Simulation summary

With PBE0-D3(BJ)//ωB97X-D3(BJ), we obtain for the SiHCl2OH···H2O precursor complex on the gas-phase protolysis pathway to SiHCl(OH)2 + HCl (calculated as a singlet) (remark: not checked against measurements) a relative enthalpy at 298 K (vs. separated reactants) of -30.1 kJ/mol.
Calculations on a near-interface V_C for SiO2 on polar-face 4H-SiC (model 3) (z = 0.7 Å on the 4H-SiC side of interface 2 (C-face (000-1) 4H-SiC against SiO2), bonded to 4 Si atoms) with hybrid DFT (HSE06) (remark: one site in one model; a metastable level; the defect moves or rebonds away from this site; not converged with the cell's size; this method missed its lab check) yield an ε(+2/+1) − E_VBM, 4H-SiC of 2.83 eV, a +2/+1 ionization level below the CBM of 4H-SiC of 0.30 eV, a trap energy ET − EV for the +2/+1 transition, with respect to the a-SiO2 valence band of 5.48 eV and a CTL (+2/+1) depth below the a-SiO2 CBM of 2.00 eV.